First-principles data

We ran ωB97M-V//ωB97X-D3(BJ) on gaseous FeBr(CO)3 (name: bromotricarbonyliron) and found that its proportion of Fe 3d character in the extra electron's orbital in the optimised anion structure is 67 %, its proportion of C 2s character in the extra electron's orbital in the optimised anion structure is 10 %, its proportion of C 2p character in the extra electron's orbital in the optimised anion structure is 8 %, its proportion of Br 4p character in the extra electron's orbital in the optimised anion structure is 7 % and its root-mean-square (RMS) radius of the orbital occupied by the extra electron in the geometry-optimized anion is 1.4 Å.

We ran HSE06 at r²SCAN's lattice on the V_C–H_i pair in cubic diamond (C) (charge -1, C3v symmetry, local vibrational mode: the 2nd highest of 2, a bend or wag of H across its bond to C, 2-fold degenerate) and found that its harmonic vibrational frequency is 1410 cm⁻¹.

When the decomposition of surface-bound HCOOH to surface-bound HCOO and H on Mo(110) with 5.3 coadsorbed Br atoms per nm² (slab cell with a surface area of 1.12 nm²) is calculated with harmonic transition-state theory on RPBE//rev-vdW-DF2 (remark: the layer rearranges into a higher form than its reference, and a lower one may exist; any barrier to entering the layer is left out), the decadic logarithm of the reactive sticking coefficient at 300 °C in the absence of blocking by the layer is -6.7.

We ran r²SCAN+rVV10//rev-vdW-DF2 on the decomposition of surface-bound SiF2N(CH3)2 to surface-bound N(CH3)2 and SiF2 on silicon-terminated Mo3Si(110) (remark: the same calculation in rev-vdW-DF2 missed its lab check) and found that its activation energy (E_a) relative to the adsorbed reactant state is 0.97 eV.

We ran harmonic transition-state theory on rev-vdW-DF2 on bond scission in adsorbed CH3N yielding CH2N* + H* on the Si/Ti-terminated (131) plane of the C54 polymorph of TiSi2 (Miller indices for a < b < c) (remark: this method missed its lab check on barriers) and found that its log10 of the forward rate coefficient in s⁻¹ at 200 °C is 5.6, its log10 of the forward rate coefficient in s⁻¹ at 300 °C is 6.8, its log10 of the forward rate coefficient in s⁻¹ at 400 °C is 7.7 and its log₁₀(k_−1/s⁻¹), reverse step, per site with θ = 1 for each reacting adsorbate, T = 300 °C is 9.3.

We ran B2GP-PLYP-D3(BJ)//ωB97X-D3(BJ) on the process NBr(g) + e⁻ → N(g) + Br⁺(g) + 2e⁻ (remark: not checked against measurements) and found that its minimum energy thermochemically required for the reaction at 0 K is 13.71 eV.

When the aqueous etch step in which H2O cleaves the Ge-Ge bond of Ge(GeH3)(SiH3)(OH)-GeH3 (cluster model of SiGe) (model with 3 extra explicit waters, reacting directly in pure water without forming an adduct) is calculated with ωB97M-V/SMD//B3LYP-D4 (remark: this method missed its lab check; ωB97M-V's barriers for Ge and SiGe are far above those from measured etch rates), the gas-phase ΔE_el part of the activation Gibbs energy at 25 °C is 128.7 kJ mol⁻¹, the continuum solvation contribution to ΔG‡ at 25 °C is -28.2 kJ mol⁻¹, the contribution of the zero-point energy change to the free energy of activation at 25 °C is -0.9 kJ mol⁻¹, the thermal enthalpy component of the free energy barrier at 25 °C is -0.7 kJ mol⁻¹ and the entropic contribution (−TΔS‡) to the Gibbs free energy of activation at 25 °C is 46.0 kJ mol⁻¹.

When the reaction CH3* + H* → CH4(g) (recombinative desorption) at two neighbouring top atoms (Ga-CH3 and Ga-H) on otherwise H-covered GaN(0001) surface at −3.0% biaxial in-plane strain (H coverage of 3/4 monolayer, surface supercell of 0.99 nm²) is calculated with r²SCAN+rVV10, the transition-state Bader charge of the reacting H atom is 0.09 e and the transition-state Bader charge of the reacting C atom is -0.42 e.